First-principles data

[r2SCAN+rVV10 with HSE06 band edges] cubic ZnTe(111)A/rhombohedral Sb2Te3(0001) heterostructure, fit 2: valence band offset ΔE_v (positive if lower in the substrate) = 0.270 eV, conduction band offset ΔE_c (positive if lower in the substrate) = 2.09 eV
[r2SCAN+rVV10 with HSE06 band edges] B3 AlSb(110)/cubic FeSi(110) heterostructure: valence band offset ΔE_v (positive if lower in the substrate) = -0.0409 eV, conduction band offset ΔE_c (positive if lower in the substrate) = 0.0576 eV
[r2SCAN+rVV10 with HSE06 band edges] film of TiN(001) on rhombohedral trifluoride-structured AlF3(11−20): Schottky barrier Φ_n = 1.72 eV
[r2SCAN+rVV10] face-centered cubic Al(110)/hexagonal GaN(11-20), fit 2 (remark: this method failed a lab check: work of separation): interfacial work of separation = 2.01 J m⁻²
[a dielectric-dependent hybrid + spin-orbit coupling] interface of PbGeO3 with NaSbO3, (001) orientation, at the in-plane lattice constant of SrGeO3 (remark: this method failed a lab check: barrier for electrons): conduction band offset ΔE_c (positive if lower in the first layer) = 1.22 eV
[r2SCAN+rVV10] orthorhombic BaPd(010)/cubic NaF(100) (remark: this method failed a lab check: work of separation): interfacial work of separation = 0.311 J m⁻²
[r2SCAN+rVV10 with HSE06 band edges] orthorhombic GdScO3(100)/cubic SrTiO3(110) heterostructure (remark: 4f levels left out): valence band offset ΔE_v (positive if lower in the substrate) = -0.205 eV, conduction band offset ΔE_c (positive if lower in the substrate) = 2.74 eV
[HSE06 + spin-orbit coupling] interface of Al0.0625Ga0.9375As with In0.125Al0.875As0.0625P0.9375, (001) orientation, at the in-plane lattice constant of GaAs: conduction band offset ΔE_c (positive if lower in the first layer) = -0.243 eV, valence band offset ΔE_v (positive if lower in the second layer) = 0.817 eV, calculated energy gap of the first layer = 1.37 eV, calculated energy gap of the second layer = 1.95 eV
[a dielectric-dependent hybrid + spin-orbit coupling] interface of β-Al0.25Ga1.75O3 with β-AlIn0.5Ga0.5O3, (010) orientation, at the in-plane lattice constant of β-AlIn0.5Ga0.5O3 (remark: this method failed a lab check: barrier for holes): valence band offset ΔE_v (positive if lower in the second layer) = 0.134 eV
[r2SCAN+rVV10 with HSE06 band edges] P63mc CdS(11-20) on Cmc21 Ag2GeS3(100): valence band offset ΔE_v (positive if lower in the substrate) = -0.0654 eV, conduction band offset ΔE_c (positive if lower in the substrate) = 0.505 eV
[r²SCAN] Fe4Ti3HfSb4 in Pm: compression modulus = 103 GPa
[r2SCAN+rVV10] face-centered cubic Al(110)/trigonal La2O3(01-11) (remark: this method failed a lab check: work of separation): interfacial work of separation = 1.09 J m⁻²
[r2SCAN+rVV10] Sn2CuZr6 in P-62m: magnetic moment = 0.0 Bohr magnetons per atom
[r2SCAN+rVV10] rutile-type RuO2(110)/hexagonal Sm(0001): interfacial work of separation = 5.24 J m⁻², closest atomic contact across the interface = 2.17 Å, work function difference (film minus the substrate) = 2.12 eV
[r²SCAN] Pd8Ge in I4/mmm: shear modulus G = 30 GPa, elastic modulus (E) = 85 GPa
[r2SCAN+rVV10 with HSE06 band edges] P21 HfZrO4(001) [ferroelectric hafnia (100)] on I-42m Cu2ZnGeS4(001): valence band offset ΔE_v (positive if lower in the substrate) = -3.43 eV, conduction band offset ΔE_c (positive if lower in the substrate) = 0.626 eV
[r2SCAN+rVV10 with HSE06 band edges] B1 KF(100)/orthorhombic CaTiO3(010) heterostructure: valence band offset ΔE_v (positive if lower in the substrate) = -2.81 eV, conduction band offset ΔE_c (positive if lower in the substrate) = 1.66 eV
[r2SCAN+rVV10] cubic ZrN(100)/hexagonal Hf2S(10-12): interfacial work of separation = 3.12 J m⁻², closest atomic contact across the interface = 2.07 Å, work function difference (film minus the substrate) = -1.75 eV
[r²SCAN] Sc3P(111) surface in Pnma: E_vac − E_F = 3.0 eV
[r2SCAN+rVV10] R-3c Zr3O(10-11) on F-43m ZnS(110) (remark: this method failed a lab check: work of separation): interfacial work of separation = 2.23 J m⁻²
[r2SCAN+rVV10] rutile-type RuO2(110)/orthorhombic KO(110): closest atomic contact across the interface = 2.03 Å, interfacial dipole energy = 2.83 eV
[r2SCAN+rVV10 with HSE06 band edges] cubic SrCl2(111)/monoclinic Te2O5(10-1) heterostructure: valence band offset ΔE_v (positive if lower in the substrate) = 0.495 eV, conduction band offset ΔE_c (positive if lower in the substrate) = 3.81 eV
[r²SCAN] AlScYLaO6(110) surface in P42/n: specific surface energy = 1.3 J m⁻²
[r2SCAN+rVV10] Fm-3m Cu(111) on P-6m2 TaN(11-20): interfacial work of separation = 3.05 J m⁻², closest atomic contact across the interface = 2.02 Å, work function difference (film minus the substrate) = 0.303 eV